Simulation summary

| crystal | system | method | remark | NQCC C_Q for ¹⁷O [MHz] | electric-field-gradient (EFG) asymmetry η |
|---|---|---|---|---|---|
| amorphous InGaZnO4 of low density (5.24 g/cm³) | O atom (bonded to 1 In, 2 Ga and 1 Zn at 1.81 to 2.63 Å), defect-free, quenched sample 1 | DFT-r2SCAN | such values missed their lab check; a learned potential made the glass; the sign means little, as η is near 1 | 2.96 | 0.98 |